First-principles data

r2SCAN+rVV10 gives the etch step *Sr + *OH + HCl(g) → *Sr-Cl + H2O(g) (HCl turning OH into H2O, with its Cl going to Sr) on hydroxylated tetragonal SrTiO3(001), SrO-ended, with 3.3 OH that bridge two Sr and 3.3 lattice OH per nm² (1.21 nm² surface cell) (remark: not checked against measurements; a better way to the gas may need less; no saddle was found; the surface is metastable, as it has a lower form) a largest cumulative energy rise from any state to a later one on the reaction and desorption pathway of 1.23 eV.
ωB97M-V//r2SCAN+rVV10 predicts that the reaction O-H* + GaEt3 → O-GaEt2* + C2H6 (first ligand exchange) on m-HfO2(-111) surface with mixed hydroxylation, 2.3 bridging and 2.3 terminal OH per nm² (1.31 nm² surface cell) (remark: r2SCAN+rVV10 missed its lab check on barriers; a higher saddle may lie on the way; includes a rearrangement after desorption; other bonds change too) has a max(Ej − Ei) over all states i and later states j of the reaction path, including the desorbed state of 0.93 eV.
RPBE on rescaled rev-vdW-DF2 geometries gives indiffusion of atomic oxygen at the nickel/silicon-terminated NiSi(111) surface (axes b < a < c, the most weakly bound atom of an adsorbed layer of 5.2 O atoms/nm² (4 per cell), with the others left on the surface, from its most stable site on the surface to that up to 2.15 Å deep) (remark: not checked against measurements; the layer reconstructs the surface, and other reconstructions may be lower; the saddle leads to a state with a displaced host atom) an overall energy barrier without zero-point correction of 2.28 eV.
rev-vdW-DF2//r2SCAN+rVV10 predicts that the ligand transfer F* + Sn(acac)2 → acac* + SnF(acac), which hands acac to a top La atom (originally bonded to 9 F) on LaF3(0001) surface (1.33 nm² surface cell) (remark: r2SCAN+rVV10 missed its lab check on barriers; a higher saddle may lie on the way; a lower path may exist; the ligand ends on another atom; the saddle covers only a later part of the step) has a largest cumulative energy rise from any state to a later one on the reaction and desorption pathway of 1.01 eV.
rev-vdW-DF2 gives C in-diffusion at Si-terminated CoSi2(111) (2.0 C atoms/nm², from the lowest-energy site within 2.58 Å below the surface to the lowest-energy site at a depth of 2.58–5.16 Å) (remark: not checked against measurements; the thin clean slab is slightly more stable with its upper planes slid; the saddle leads to a state with a displaced host atom) an overall energy barrier without zero-point correction of 1.51 eV, a shift in activation energy due to zero-point vibrations of -0.03 eV and a pre-exponential factor at 300 °C of 7.3e+12 s⁻¹.
rev-vdW-DF2//r2SCAN+rVV10 gives the etch step *MoCl2 + *Cl → MoCl3(g) (the Mo is an adatom, and takes Cl from the terrace) on Mo(110) with a terrace Cl coverage of 0.9 nm⁻² (1.12 nm² surface cell) (remark: not checked against measurements; other bonds change too; the open-shell product is less sure) a largest cumulative energy rise from any state to a later one on the reaction and desorption pathway of 5.96 eV.
rev-vdW-DF2 gives near-surface O out-diffusion in Pd(111) (1.7 O atoms/nm², from the most stable subsurface site within 2.15 Å of the surface to the most stable surface site) an overall energy barrier without zero-point correction of 0.30 eV, a shift in activation energy due to zero-point vibrations of -0.03 eV and a pre-exponential factor at 300 °C of 9.1e+12 s⁻¹.
ωB97M-V//r2SCAN+rVV10 gives the etch step *Ga + *AsH + HF(g) + HF(g) → *Ga-F + *AsH-H + HF(g) (HF splitting its H-F bond over Ga and AsH, with a second HF as the proton's relay) on GaAs(110), with one OH on each top Ga and one H on each top As (1.35 nm² surface cell) (remark: not checked against measurements; a better way to the gas may need less; the surface is metastable, as it has a lower form) a largest cumulative energy rise from any state to a later one on the reaction and desorption pathway of 2.55 eV.